First-principles data

Crystal  Symmetry  Case  Functional  Remark  Hole mass (harmonic mean over directions) [m_e]
Rb2PdH6  Fm-3m  under biaxial strain of -0.5% in the (001) plane  LDA+SOC  doubtful  1.897